Simulation summary

[PBEsol+DMFT] MgNi5, (010) film, about 11 Å thick, with Au for the outermost Ni: largest screened d-shell local moment in the paramagnetic phase = 0.270 μ_B, largest equal-time local magnetic moment of any d shell = 1.003 μ_B, quasiparticle mass enhancement = 1.955
[DFT-r2SCAN] Y6PtTe3S2 (C2/m): DOS within ~0.4 eV of EF = 0.422 states/eV per atom
[r2SCAN+D3(BJ)-ATM] In4Ga3Te6Se (#2): V/N = 27.0 A^3/atom
[MACE-MPA-0 (machine-learned potential)] Mo4S5Se2Te, Sb substituting for Se (site 2 of 2) in a sheet, 1 in 8: substitutional energy = 1.57 eV
[PBEsol+DMFT] PdPtNi4B2 (#6): largest screened d-shell local moment in the paramagnetic phase = 0.093 μ_B, largest equal-time local magnetic moment of any d shell = 1.033 μ_B, quasiparticle mass enhancement = 1.348
[DFT-r2SCAN] epsilon-FeSi (P213), Ag substituting for Fe, 1 in 32: substitutional energy = 1.75 eV
[DFT-r2SCAN] orthorhombic CaTiO3, substitutional zirconium on the titanium site, 1 out of 8: cell parameter a = 5.501 Å, b-axis lattice constant = 7.670 Å, lattice constant c = 5.392 Å, mean distance between the dopant and its 6 nearest neighbours = 2.064 Å, volume change per atom = 2.106 %
[DFT-r2SCAN] CaMg2CdSe4 (#139): single-crystal elastic constant C44 = 36.19 GPa, Poisson's ratio (Voigt–Reuss–Hill average) = 0.252, isotropic aggregate VP = 4.894 km s⁻¹, vt (polycrystal) = 2.820 km s⁻¹, Debye temperature ΘD from the average sound velocity = 328.9 K
[DFT-PBEsol] MoNiP (#62): cell parameter a = 5.727 Å, b-axis lattice constant = 3.622 Å, lattice constant c = 6.940 Å
[DFT-HSE06] Hg3STe2 (Cmc21), (100) surface, 20.0 Å film: E_vac − E_VBM = 5.44 eV
[DFT-HSE06] Y3Sc2InN6 (#12), substitutional hafnium on the yttrium site (site 1 of 2), 1 out of 9: calculated largest gap near EF = 1.566 eV, calculated energy separation between the highest filled and lowest empty states = 0.000 eV
[SevenNet-l3i5 (machine-learned potential)] K2AsOF5 (#107): bulk modulus = 16 GPa
[HISS] Ta3WMn2, (101)-oriented slab, roughly 12 Å in thickness, corresponding to a {310} face of the cubic parent: net magnetic moment μ = 0.35 Bohr magnetons per atom
[r2SCAN+D3(BJ)] Nb2SSe3 (#187), neutral niobium vacancy (site 3 of 3), periodic cell with 36 atoms: mean outward displacement of first-shell atoms from the defect site = 0.674 Å, largest displacement of a host atom = 2.021 Å
[DFT-PBEsol] CaPd7 (Fm-3m), neutral Pd vacancy (next to 2 Ca and 10 Pd), 32-atom cell: DOS within ~0.4 eV of EF = 1.131 states/eV per atom
[r2SCAN+D3(BJ)] Ga2TeS (#186), free-standing 2D crystal, thickness of 2 layers: average nearest-neighbor distance ⟨dNN⟩ = 2.462 Å, thickness t measured between outermost atomic centres = 12.86 Å, average interlayer spacing = 8.126 Å
[DFT-PBEsol] Ba3SrPt3 (#148), neutral strontium vacancy, periodic cell with 28 atoms: DOS within ~0.4 eV of EF = 0.476 states/eV per atom
[DFT-r2SCAN] CsNa2TaS4 (#121), (100) surface plane, 3.6-Å-thick slab: calculated minimum direct energy gap = 2.884 eV
[DFT-PBEsol] Ti5CuAl4 (P4/mmm): V/N = 15.3 A^3/atom
[SCAN] Pb3Se2Te (#164), neutral lead vacancy (next to 6 Se), periodic cell with 24 atoms: calculated largest gap near EF = 0.695 eV, calculated energy separation between the highest filled and lowest empty states = 0.000 eV
[DFT-PBEsol] Mn2AlSi, (100)-oriented slab, ≈8-Å-thick layer with the outermost Al substituted by Ga, indices in the ordered crystal's lattice basis: WF = 4.63 eV
[DFT-r2SCAN] Ag3AuSe2 (I4132): cell parameter a = 10.03 Å; vs experiment: a = 9.967 Å (β (fischesserite, cI48), natural mineral)
[DFT-HSE06] LaInZnTe3 (Cmcm): calculated largest gap near EF = 1.659 eV, calculated energy separation between the highest filled and lowest empty states = 1.659 eV
[DFT-r2SCAN] Na2CdBr4 (#65): cell parameter a = 8.452 Å, b-axis lattice constant = 11.84 Å, lattice constant c = 4.103 Å